Simulation summary

Crystal	Symmetry	System	Theory	Result	measured
NbCoAl5	P4/mmm	-	r²SCAN	quadrupole coupling size (Co) 30.3 MHz; highest NQR line (Co) 6.50 MHz	-
cubic perovskite SZO	-	-	r²SCAN	formation energy -3.5 eV per atom	SrZrO3 (Pnma): formation enthalpy -422.6 kcal/mol (298 K)
Ba4Bi3CuO12	I4/mmm	-	r²SCAN+U	magnetisation 0.016 T; spin polarisation at Fermi level -40 %	-
LaRhSbO	P4/nmm	-	r²SCAN	interband ε2 (3 eV) 12; interband ε2 (5 eV) 7.9	-
GeIrSc2	P21/m	-	r²SCAN	nearest neighbours (Ir–Ge) 2.71 Å; nearest neighbours (Sc–Ir) 2.75 Å	-
Sb3SrZn3	P63/m	-	r²SCAN+rVV10	mean Bader charge (Sr) 1.44 e; mean Bader charge (Zn) 0.21 e; mean Bader charge (Sb) -0.69 e	-
Gd3Ga5O12 garnet	-	-	r²SCAN	largest spin moment within a sphere 6.88 μB; best other order less best altermagnet 0.0 meV per magnetic atom	-
Rh6SiY2	Fm-3m	-	r²SCAN	nearest neighbours (Rh–Si) 2.27 Å; nearest neighbours (Y–Rh) 2.97 Å	-
Ba6IrAgAu2	R3	193Ir Mössbauer spectrum	r²SCAN	isomer shift against Ir metal (Ir) 3.09 mm/s	-
cobalt triphosphide skutterudite	-	-	r²SCAN	electrons per atom (filled shells, Co 3d) 7.9; band centre from the Fermi level (filled shells, Co 3d) -3.25 eV; electrons per atom (filled shells, P 3p) 3.4; band centre from the Fermi level (filled shells, P 3p) -5.17 eV	-
Cl2Pb3S2	C2/m	-	r²SCAN+rVV10	energy above hull 86 meV/atom; cohesive energy 3.51 eV/atom; density 5.69 g/cm³; formation energy with spin-orbit coupling -0.822 eV/atom	-
La2S5Th	Pnma	-	r²SCAN	mean electron effective mass 0.82 electron masses	-
NaNp3Rb3S8	R-3m	-	r²SCAN+rVV10	hole mass (in the ab plane) 7.3 m_e; hole mass (along c) 16 m_e	-
Tl3Mg2SbTe6	C2/m	-	r²SCAN+rVV10	electrons per atom (filled shells, Tl 6s) 1.8; band centre from the Fermi level (filled shells, Tl 6s) -5.04 eV; electrons per atom (filled shells, Tl 6p) 1.3; electrons per atom (filled shells, Sb 5s) 1.9; band centre from the Fermi level (filled shells, Sb 5s) -8.87 eV; electrons per atom (filled shells, Sb 5p) 2.7	-
Ag2NiGaF7	Imma	-	HSE	sizes of the largest moments within atomic spheres (Ni) 1.76 μB	-
CaPt4Si2	P42/mnm	-	r²SCAN	resistivity times mean free path along worst axis 23.1 ×10⁻¹⁶ Ω m²	-
AgO15V6	Cm	-	r²SCAN+U	net magnetic moment 0.0 μB per atom	-
Al2PdY6	P42/mnm	-	r²SCAN	reflectance (450 nm) 48 %; reflectance (550 nm) 54 %; reflectance (633 nm) 57 %; reflectance (650 nm) 57 %	-
Hf5K4O12	P-3m1	-	r²SCAN	distance to the next valence band 0.12 eV	-
Cs2RbMnF6	I4/m	-	HSE	calculated least direct gap 3.59 eV	-
NdMg	Pm-3m	-	r²SCAN	electrons per atom (filled shells, Nd 5d) 2.7; band centre from the Fermi level (filled shells, Nd 5d) -1.08 eV	-
Ba3P4O13 (barium tetraphosphate)	P1	-	r²SCAN	bulk modulus 54 GPa	-
L12 Co3Pd	-	-	r²SCAN	nearest neighbours (Co–Co) 2.57 Å; nearest neighbours (Co–Pd) 2.57 Å	-
CaI6MnTl2	R3	-	r²SCAN+U+rVV10	formation energy -1.0 eV per atom	-